Compound & Symmetry & Case & Theory & Remark & Density of states N(E) averaged over approximately E$_F$ ± 0.2 eV [states/eV per atom] & Spin polarization near the Fermi level [%] \\
\hline
americium(III) oxychloride(101) & P4/nmm, no. 129 & d$_{slab}$ = 13.6 Å & DFT (r2SCAN) & doubtful & 0.342 & 100 \\